Relaxed structures from a DFT study of the reaction RhCl(CO)2* → RhCl(CO)* + CO* on Si-terminated MnP-type RhSi(011) (axes b < a < c) precovered with 12.6 H per nm²

They can include metastable forms and reference structures, such as a clean host or a free molecule. Learned potentials proposed many of the starting structures, and made any amorphous part.

A slab (H20Rh48Si48), relaxed in rev-vdW-DF2 with the first 48 atoms held:
116
Lattice="13.2151 0 0 -5.5688 11.9845 0 0 0 25" pbc="T T F"
Si 12.645 1.027 6
Si 5.431 1.414 6
Si 7.949 4.023 6
Si 0.735 4.41 6
Si 3.253 7.019 6
Si 9.255 7.406 6
Si -1.443 10.016 6
Si 4.559 10.403 6
Rh 10.353 0.718 6.726
Rh 1.421 2.201 6.726
Rh 5.657 3.714 6.726
Rh 9.94 5.197 6.726
Rh 0.961 6.71 6.726
Rh 5.244 8.194 6.726
Rh -3.735 9.707 6.726
Rh 0.548 11.19 6.726
Rh 3.475 0.243 6.992
Rh 7.711 1.756 6.992
Rh -1.221 3.239 6.992
Rh 3.015 4.752 6.992
Rh 7.298 6.235 6.992
Rh -1.681 7.748 6.992
Rh 2.602 9.231 6.992
Rh 6.838 10.744 6.992
Si 3.701 2.543 7.718
Si 9.702 2.93 7.718
Si -0.995 5.539 7.718
Si 5.006 5.926 7.718
Si 7.524 8.535 7.718
Si 0.31 8.922 7.718
Si 2.828 11.531 7.718
Si -4.386 11.918 7.718
Si 0.161 2.173 8.795
Si 6.162 2.559 8.795
Si 8.68 5.169 8.795
Si 1.466 5.556 8.795
Si 3.984 8.165 8.795
Si -3.23 8.552 8.795
Si -0.712 11.161 8.795
Si 5.289 11.548 8.795
Rh 6.848 0.35 9.521
Rh 11.084 1.863 9.521
Rh 2.152 3.346 9.521
Rh 6.388 4.859 9.521
Rh -2.544 6.343 9.521
Rh 1.692 7.856 9.521
Rh 5.975 9.339 9.521
Rh -3.004 10.852 9.521
Rh 4.217 1.386 9.743
Rh 8.424 2.915 9.726
Rh 7.558 11.898 9.737
Rh -0.489 4.368 9.765
Rh 3.758 5.942 9.76
Rh 8.065 7.405 9.848
Rh -0.938 8.93 9.786
Rh 3.36 10.382 9.773
Si 9.113 0.733 10.413
Si 1.933 1.1 10.418
Si -0.283 6.687 10.449
Si 4.387 3.717 10.495
Si 10.451 4.04 10.456
Si 5.779 7.064 10.47
Si 8.245 9.713 10.468
Si 1.084 10.078 10.451
Si 5.579 0.346 11.635
Si 11.554 0.728 11.624
Si 9.441 6.297 11.591
Si 4.699 9.276 11.635
Si -2.532 9.74 11.634
Si 0.948 3.395 11.67
Si 6.875 3.77 11.655
Si 2.232 6.69 11.659
Rh 7.582 1.53 12.21
Rh -1.837 7.53 12.248
Rh 3.257 0.069 12.257
Rh 2.95 4.499 12.25
Rh 2.397 9.023 12.327
Rh 6.721 10.491 12.253
Rh 0.603 1.062 12.356
Rh 4.951 2.545 12.417
Rh -1.399 3.053 12.425
Rh 9.18 4.044 12.385
Rh 0.2 5.562 12.441
Rh 7.157 6.019 12.39
Rh -0.272 10.047 12.431
Rh 4.03 11.463 12.385
Rh 4.457 6.972 12.474
Rh 8.735 8.529 12.603
Si 0.41 7.839 13.023
Si 9.79 1.821 13.261
Si 2.642 2.279 13.267
Si -2.104 5.279 13.295
Si 6.364 8.289 13.343
Si -4.273 10.952 13.308
Si 1.807 11.243 13.294
H -0.281 2.142 13.429
Si 5.09 4.828 13.392
H 7.996 7.141 13.486
H -3.02 7.848 13.472
H 7.188 1.781 13.736
H 3.517 0.041 13.819
H 7.242 5.319 13.826
H 6.547 10.747 13.806
H 2.584 8.905 13.902
H -1.363 3.375 13.974
H -0.207 10.475 13.968
H 4.285 11.563 13.964
H 4.337 7.033 14.073
H 8.876 8.993 14.122
H 9.862 1.786 14.758
H 2.428 2.316 14.756
H -2.405 5.446 14.758
H 6.24 8.416 14.823
H -4.168 10.989 14.804
H 1.639 11.411 14.77
H 5.309 4.606 14.86
